Crystal; Case; Theory; Remark; Thermochemical threshold Eth(0 K) [eV]
gas-phase reaction e + CF₃CH₂CHF₂ → CHF₂⁺ + CF₃CH₂ + 2e; parent molecule: 1,1,1,3,3-pentafluoropropane; ωB97M-V//ωB97X-D3(BJ); -; 12.67
gas-phase ion-pair formation e⁻ + GeF4(OMe2) → GeF4⁻ + Me2O⁺ + e⁻; -; B2GP-PLYP-D3(BJ)//ωB97X-D3(BJ); not checked against measurements; 8.91
gas-phase dissociative electron attachment e⁻ + Al(acac) → Al + acac⁻; acac: acetylacetonato; B2GP-PLYP-D3(BJ)//ωB97X-D3(BJ); not checked against measurements; 2.44
neutral loss of CH₃ on electron ionization of gaseous C₂H₅Br (products: CH₂Br⁺ + CH₃ + 2 e⁻); parent molecule: bromoethane; PBE0-D3(BJ)//ωB97X-D3(BJ); -; 12.44
VCl₃ + Cl⁻ channel of DEA to gaseous VCl₄; -; CCSD(T)//ωB97X-D3(BJ); "not checked against measurements; some of this molecule's thresholds have a large triples correction"; -0.33
fragmentation of an isolated SnH₂(PH₃) molecule into SnH₂⁻ and PH₃ upon electron attachment; -; B2GP-PLYP-D3(BJ)//ωB97X-D3(BJ); not checked against measurements; -0.44
the gas-phase dissociative electron attachment e⁻ + MnBr(CO) → Mn(CO)⁻ + Br; -; CCSD(T)//ωB97X-D3(BJ); "not checked against measurements; spin-contaminated"; 3.11
the gas-phase ion-pair formation e⁻ + WO2Cl2 → WOCl2⁺ + O⁻ + e⁻; -; B2GP-PLYP-D3(BJ)//ωB97X-D3(BJ); not checked against measurements; 14.50
gas-phase dissociative electron attachment e⁻ + Ni(CO)2(SMe2) → Ni(CO)2⁻ + Me2S; -; r2SCAN-D4//ωB97X-D3(BJ); "not checked against measurements; the double hybrid and the other functionals disagree"; 0.58
gas-phase dissociative electron attachment e⁻ + Ru(CO)3(CNMe) → Ru(CO)3 + CNMe⁻ (as loosely held pieces); CNMe: methyl isocyanide; r2SCAN-D4//ωB97X-D3(BJ); not checked against measurements; 2.23
gas-phase dissociative ionization e⁻ + n-Si4H10 → SiH3SiHSiH2SiH3⁺ + H + 2 e⁻; parent molecule: tetrasilane; B2GP-PLYP-D3(BJ)//ωB97X-D3(BJ); not checked against measurements; 10.22
dissociative (e,2e) reaction of gas-phase CH₃CHF leading to neutral CH₃CH and the F⁺ ion; parent molecule: 1-fluoroethyl radical; ωB97M-V//ωB97X-D3(BJ); "not checked against measurements; a ground state's spin is unsure"; 22.67
gas-phase ion-pair formation e⁻ + InCl2(OMe) → InCl2⁻ + OCH3⁺ (rearranged) + e⁻; -; ωB97M-V//ωB97X-D3(BJ); not checked against measurements; 6.70
the gas-phase dissociative electron attachment e⁻ + TiCl4(PH3) → TiCl3(PH3)⁻ + Cl; -; B2GP-PLYP-D3(BJ)//ωB97X-D3(BJ); not checked against measurements; 1.71
gas-phase reaction e + Ge(SH)₃ → SH⁺ + Ge(SH)₂ + 2e; -; B2GP-PLYP-D3(BJ)//ωB97X-D3(BJ); not checked against measurements; 11.62
GaHCl + H⁻ channel of DEA to gaseous GaH₂Cl; -; PBE0-D3(BJ)//ωB97X-D3(BJ); not checked against measurements; 2.59
gas-phase dissociative ionization e⁻ + Si(OH)3(OEt) → Si(OH)2(OEt)⁺ + OH + 2 e⁻; -; ωB97M-V//ωB97X-D3(BJ); not checked against measurements; 12.16
the gas-phase ion-pair formation e⁻ + SrI2 → SrI⁺ + I⁻ + e⁻; -; B2GP-PLYP-D3(BJ)//ωB97X-D3(BJ); not checked against measurements; 6.27
gas-phase dissociative electron attachment e⁻ + SiH3(nBu) → SiH3 + nBu⁻; -; r2SCAN-D4//ωB97X-D3(BJ); not checked against measurements; 3.46
the gas-phase dissociative electron attachment e⁻ + Al(OEt)3 → Al(OEt)2 + OEt⁻; -; ωB97M-V//ωB97X-D3(BJ); not checked against measurements; 3.39
gas-phase dissociative electron attachment e⁻ + FeCp(SiH3)(CO) → FeCp(CO) + SiH3⁻; -; ωB97M-V//ωB97X-D3(BJ); not checked against measurements; 0.58
dissociative (e,2e) reaction of gas-phase SbO₂Br leading to neutral SbOBr and the O⁺ ion; -; B2GP-PLYP-D3(BJ)//ωB97X-D3(BJ); not checked against measurements; 15.85
gas-phase dissociative electron attachment e⁻ + TeMe(SMe) → TeMe⁻ + SMe; -; ωB97M-V//ωB97X-D3(BJ); not checked against measurements; 0.47
NH₃-loss channel in gas-phase electron ionization of GeH₂(NH₃) yielding 2 electrons and GeH₂⁺ as loosely associated fragments; -; ωB97M-V//ωB97X-D3(BJ); not checked against measurements; 9.62